LAK run on Na₆BiSbO₈ in P2 (remark: doubtful: it includes the strain energy of another functional's geometry) finished: excess enthalpy over a mechanical mixture of P2/c Na₃BiO₄ and P2/c Na₃SbO₄ = 0.905 meV per atom